Simulation summary

| crystal | system | functional | remark | result |
|---|---|---|---|---|
| clean (100) surface of silicon with p(2×2) ordering of buckled dimers | Cl atom (bonded to Si of the surface; 1.7 Å above the adsorbate-free surface's top heavy atom; one of 2 alike) of reacted InCl3 (split into In (on Si) and 3 × Cl (on Si)), coverage 0.85 per nm² | HSE06 ΔSCF on r2SCAN+rVV10 geometries | not checked against measurements; other products may be lower | core-level Cl 2p3/2 binding-energy shift (relative to Cl bonded to In in gaseous InCl3) -1.89 eV |
| bare Ir(111) | Cl atom (in Cl3Si; bonded to Si; one of 2 alike) of reacted SiCl4 (split into Cl3Si (on Ir) and Cl (on Ir)), coverage 0.98 per nm² | r2SCAN ΔSCF on r2SCAN+rVV10 geometries | not checked against measurements; other products may be lower | core-level Cl 2p3/2 binding-energy shift (relative to Cl bonded to Si in gaseous SiCl4, after adding the adsorbate-free surface's work function) -2.27 eV; initial-state part of the Cl 2p3/2 shift (relative to Cl bonded to Si in gaseous SiCl4, after adding the adsorbate-free surface's work function) -0.08 eV; final-state (screening) part of the Cl 2p3/2 shift (relative to Cl bonded to Si in gaseous SiCl4, after adding the adsorbate-free surface's work function) -2.19 eV |